{"formula": "V2YO6", "sg": "P-31m, trigonal", "xc": "DFT (PBEsol)", "maximum atom-resolved spin moment [Bohr magnetons]": 0.552}